Mg2Sc2MoWO8 (#12), 10 GPa; PET-OMat-S (machine-learned potential) (remark: not the ground state; doubtful: it relaxed to a cell whose proportions differ from the given one's by over 8%); volume 11.8 Å3/atom